Calculated properties

When the (101̄0) hexagonal W₂Ti₃C₄N surface in P6₃mc, #186 is calculated with RPBE, the RPBE molecular adsorption energy of N₂ is -0.89 eV.
When the (101̄2) hexagonal GaNi₃Sc₂ surface in P6₃/mmc, #194 is calculated with RPBE, the RPBE molecular adsorption energy of N₂ is -0.50 eV.
When the (100) orthorhombic Hf₃UC₄ surface in Cmmm, #65 is calculated with RPBE, the RPBE molecular adsorption energy of N₂ is -0.08 eV.
We ran RPBE on the (011̄5) rhombohedral Ga₂La₂Te surface in R3̄m, #166 and found that its RPBE molecular adsorption energy of N₂ is -0.33 eV.
We ran RPBE on the (001) monoclinic Hf₅U₃C₈ surface in C2/m, #12 and found that its RPBE molecular adsorption energy of N₂ is -0.08 eV.
When the (111) surface of YNiRh2B in P4/mmm is calculated with RPBE, the RPBE molecular adsorption energy of N₂ is -0.60 eV.
We ran RPBE on the (010) orthorhombic GaRu₂Er₃Ge₂ surface in Cmcm, #63 and found that its RPBE molecular adsorption energy of N₂ is -0.81 eV.
When the (110) cubic SnRu₂Sc surface in Fm3̄m, #225 is calculated with RPBE, the RPBE molecular adsorption energy of N₂ is -1.00 eV.
We ran RPBE on the (001) tetragonal RuLaSi surface in P4/nmm, #129 and found that its RPBE molecular adsorption energy of N₂ is -0.39 eV.